Calculated properties

Q: What does rSCAN give for Cr2GeMnSe6 [R3, no. 146]?
A: The density of states N(E) averaged over approximately E_F ± 0.2 eV is 0.391 states/eV per atom, the spin polarization near the Fermi level is 36.86 % and the maximum site-projected spin moment is 3.955 μB.

Q: What does PBEsol+SOC give for the cesium titanium iodide CsTiI3 [P6_3/mmc, no. 194] (+2% biaxial strain in the (10-10) plane)?
A: The density of states N(E) averaged over approximately E_F ± 0.2 eV is 0.872 states/eV per atom, the maximum site-projected spin moment is 1.073 μB and the highest atom-resolved orbital moment m_L in absolute value is 0.007 μB.